optB88-vdW//rev-vdW-DF2 gives the reaction cyclo[C(CH2CH3)CH2CH2CH2CH2CH2]* → cyclo[C(CH2CH3)CH2CH2CH2CH2CH]* + H* on Mo(111) (remark: the same calculation in rev-vdW-DF2 missed its lab check) an E<sub>TS</sub> − E<sub>IS</sub>, with the adsorbed reactant as initial state of 0.37 eV.
PBEsol (partly with r²SCAN force constants) + T-matrix and Boltzmann transport predicts that Si at the As position in cubic indium arsenide in F-43m (defect charge -1, carrier-phonon scattering not included) (remark: the same calculation in r2SCAN missed its lab check on dopants that give free carriers; the defect's scattering is probably a little low; the host's gap nearly or wholly closes in this functional) has a defect density required to reduce the lattice thermal conductivity by 10% at 300 K of 5.8e+19 cm^-3.
PBEsol ΔSCF on r²SCAN+rVV10 geometries gives a surface Ru atom (bonded to 6 Al and 4 Ru, and to C and Al of the adsorbate; 0.2 Å above the adsorbate-free surface's top heavy atom) beside intact adsorbed AlMe2Cl on RuAl(110) (clean surface) (adsorbate coverage of 1.00 per nm²) (remark: its lab check passed, but had no case like this; at best metastable, as a reacted form is lower) a Ru 3d5/2 chemical shift referenced to the substrate's own Ru 3d5/2 line of 0.23 eV.
r²SCAN+rVV10 predicts that the reaction [C4H12NSi]* + Mo(CO)6 → [C4H12NSi]Mo(CO)5* + CO at a full inhibitor layer of bis(dimethylamino)dimethylsilane (bound by SiMe2(NMe2)2 + H* → SiC4H12N* + C2H7N; 2.1 per nm²) on a-SiO<sub>2</sub> with a surface OH coverage of 4.1 per nm² (lateral cell area: 1.45 nm²) (remark: not checked against measurements; one patch of a glass that a learned potential made; the slab has a lower form) has a saddle-point energy relative to the isolated reactants of 1.02 eV, an energy barrier with respect to the adsorbed state of 1.57 eV, a reaction energy with the products still adsorbed, referenced to the separated reactants of 0.30 eV and an overall energy change of reaction from isolated reactants to isolated products of 0.32 eV.
transition-state theory on rev-vdW-DF2//r²SCAN+rVV10 gives the reaction Cl* + H* → HCl(g) (recombinative desorption) at the two atoms of one dimer (Ge-Cl and Ge-H) on otherwise Cl-covered Ge(001)-2×1 (2.56 nm² cell) (remark: r2SCAN+rVV10 missed its lab check on barriers; the products lie above the transition state) a log₁₀ of the first-order rate constant for barrier crossing at 300 °C, in s⁻¹ of 2.0, a log₁₀ of the first-order rate constant for barrier crossing at 400 °C, in s⁻¹ of 3.7 and a log₁₀ of the first-order rate constant for barrier crossing at 500 °C, in s⁻¹ of 4.9.
r²SCAN+rVV10 predicts that one CO molecule in organosilicate glass (SiCOH) with two methyl groups to three Si (modelled as Si27C18O45H54) (at one cell's bottleneck, centred 2.22 Å from the nearest atom of the undisturbed glass, closest contact C to H 2.38 Å, at the transition state) (remark: the glass is a bond-switching model; a lower path may be missing; the top is approximate, as no saddle converged) has a total Bader charge of the molecule of -0.02 e, an intramolecular bond length of 1.137 Å, a maximum atomic displacement of the glass of 1.11 Å and a glass strain energy of 0.12 eV.
ωB97M-V//ωB97X-D3(BJ) gives dissociative electron capture by gaseous AsF<sub>5</sub> to give AsF<sub>4</sub> + F⁻ (remark: not checked against measurements; unsure, as CCSD(T) disagrees) a thermodynamic threshold energy at 0 K of 0.86 eV.
rev-vdW-DF2 predicts that atomic I adlayer on Al-terminated Al<sub>3</sub>Ti(110) (simulation cell of 1.4 nm² in the surface plane) (remark: the surface itself rearranges) has a work function at a coverage of 8.6 per nm² of 5.08 eV and an average Bader charge per adsorbate at a coverage of 8.6 nm⁻² of -0.63 e.
ωB97M-V//ωB97X-D3(BJ) predicts that the gas-phase dissociative ionization e⁻ + InMe2(OH) → InMe(OH) + CH3⁺ + 2 e⁻ (remark: not checked against measurements) has a thermodynamic threshold energy at 0 K of 12.40 eV.
hybrid DFT (HSE06) gives Ca at the Y position in bixbyite yttrium oxide (site 8a, first coordination shell 6 × O, average site–O distance 2.28 Å) (remark: a lower state may be missing; a charge may not be stable; the carriers may be the host's own; the host's gap may be too narrow; not checked against measurements) a (+1/0) level relative to the valence band maximum of 0.53 eV and a (+1/0) level's depth below the conduction band minimum of 5.12 eV.
CCSD(T)//ωB97X-D3(BJ) gives the gas-phase dissociative electron attachment e⁻ + SnH2(OMe)2 → SnH(OMe)2⁻ + H (remark: not checked against measurements) a thermodynamic threshold energy at 0 K of 0.52 eV.
optB88-vdW//r²SCAN+rVV10 gives the reaction HfCp2Cl2 → Hf(C5H5)2Cl* + Cl* (HfCp2Cl2 = dichlorobis(cyclopentadienyl)hafnium) on a-Al<sub>2</sub>O<sub>3</sub> with a surface OH coverage of 7.2 per nm² (lateral cell area: 1.11 nm²) (remark: not checked against measurements; one patch of a glass that a learned potential made; the product isn't quite the equation's; the slab has a lower form) a reaction energy with the products still adsorbed, referenced to the separated reactants of -1.53 eV.
r²SCAN-D4//ωB97X-D3(BJ) gives the gas-phase dissociative ionization e⁻ + AlF2Cl → AlFCl⁺ + F + 2 e⁻ (remark: not checked against measurements) a thermodynamic threshold energy at 0 K of 14.82 eV.
LAK ΔSCF on r²SCAN geometries gives an O atom (neighbours Ga at 1.83 Å (which has 4 O), Zn at 1.91 Å (4 O), Zn at 1.97 Å (4 O); 2.53 Å from the defect) at an O vacancy (charge 0; the missing O was bonded to 2 In and 2 Zn; nearest metals In at 1.6 Å, In at 1.9 Å, Zn at 2.4 Å, Zn at 3.1 Å and Ga at 3.6 Å) in amorphous InGaZnO<sub>4</sub> with a low mass density of 5.53 g cm⁻³ (remark: not checked against measurements; a learned potential made the glass) an O 1s core-level binding energy shift relative to the O average in the defect-free film of -0.03 eV.
transition-state theory on rev-vdW-DF2//r²SCAN+rVV10 gives the reaction Al(CH3)3(g) → Al(CH3)2* + CH3* (dissociative adsorption; Al(CH3)2 goes to the As atom and CH3 to the Ga atom) at two bonded surface atoms (bare Ga and bare As) on clean (110)-oriented GaAs surface (1.35 nm² slab cell) (remark: r2SCAN+rVV10 missed its lab check on barriers) a log₁₀ of the rate of crossing the barrier from the gas, per free site, in s⁻¹, at p = 1 Torr and T = 400 °C of 4.1, a log₁₀ of the rate of crossing the barrier from the gas, per free site, in s⁻¹, at p = 1 Torr and T = 550 °C of 3.3, a log₁₀ of the rate of crossing the barrier from the gas, per free site, in s⁻¹, at p = 1 Torr and T = 700 °C of 2.8, a base-10 logarithm of the rate constant (s⁻¹) at 400 °C, with the adsorbed state as the initial state of 10.9, a base-10 logarithm of the rate constant (s⁻¹) at 550 °C, with the adsorbed state as the initial state of 11.2 and a base-10 logarithm of the rate constant (s⁻¹) at 700 °C, with the adsorbed state as the initial state of 11.4.
HSE06-D3(BJ)//r²SCAN+rVV10 predicts that the reaction SiHCl3(g) → SiHCl2* + Cl* (dissociative adsorption) at two neighbouring rebonded atoms at a step's foot (bare Si and bare Si) on otherwise hydrogen-covered silicon (001)-(2×1) surface with SB steps in the rebonded configuration (4.73 nm² slab cell) (remark: not checked against measurements) has an adsorption energy prior to reaction, negative for binding of -0.58 eV and a reaction energy ΔE, separated reactants → product of -2.72 eV.